Computed values

gaseous WH2Cl⁻ (anion of: chlorodihydridotungsten) was studied in ωB97M-V//ωB97X-D3(BJ), where its spin multiplicity of the ground state equals 5.